Computed values

Crystal & System & Theory & Remark & Reaction energy (each species adsorbed separately) [eV] \\
\hline
Ir–CH$_{2}$CHCH$_{2}$ bond cleavage in adsorbed Ir(CH$_{2}$CHCH$_{2}$), giving Ir* + CH$_{2}$CHCH$_{2}$*, on Ir(100) & - & RPBE//rev-vdW-DF2 & this method puts whole depositions too far uphill & 0.04 \\
CH$_{3}$CH$_{2}$OH* → CH$_{3}$CH$_{2}$O* + H* on Cp-precovered Rh(111) (1.9 Cp/nm²) & surface cell area 1.57 nm² & r2SCAN+rVV10//rev-vdW-DF2 & not checked against measurements; the slab's lower magnetic state isn't used & -0.29 \\